Simulation summary

We ran rev-vdW-DF2 on orthorhombic IrF6 (remark: open d shells are described poorly without a U) and found that its maximum phonon frequency without LO-TO splitting is 697 cm^-1, its phonon zero-point energy is 0.057 eV atom⁻¹ and its lattice vibrational entropy at T = 298 K per mol of formula units is 203.2 J/(mol K).
We ran rev-vdW-DF2 on α-Hf and found that its maximum phonon frequency without LO-TO splitting is 155 cm^-1, its phonon zero-point energy is 0.019 eV atom⁻¹ and its lattice vibrational entropy at T = 298 K per mol of formula units is 44.0 J/(mol K).
We ran rev-vdW-DF2 on black P and found that its maximum phonon frequency without LO-TO splitting is 451 cm^-1, its phonon zero-point energy is 0.051 eV atom⁻¹ and its lattice vibrational entropy at T = 298 K per mol of formula units is 23.5 J/(mol K).
When Zr2Si in I4/mcm is calculated with rev-vdW-DF2, the maximum phonon frequency without LO-TO splitting is 336 cm^-1, the phonon zero-point energy is 0.039 eV atom⁻¹ and the lattice vibrational entropy at T = 298 K per mol of formula units is 83.2 J/(mol K).
When Hf4Al3 in P6/mmm is calculated with rev-vdW-DF2, the maximum phonon frequency without LO-TO splitting is 411 cm^-1, the phonon zero-point energy is 0.033 eV atom⁻¹ and the lattice vibrational entropy at T = 298 K per mol of formula units is 233.7 J/(mol K).
We ran rev-vdW-DF2 on CsCl-type IrAl and found that its maximum phonon frequency without LO-TO splitting is 424 cm^-1, its phonon zero-point energy is 0.041 eV atom⁻¹ and its lattice vibrational entropy at T = 298 K per mol of formula units is 55.9 J/(mol K).
We ran rev-vdW-DF2 on Ta3B2 in P4/mbm and found that its maximum phonon frequency without LO-TO splitting is 602 cm^-1, its phonon zero-point energy is 0.058 eV atom⁻¹ and its lattice vibrational entropy at T = 298 K per mol of formula units is 111.0 J/(mol K).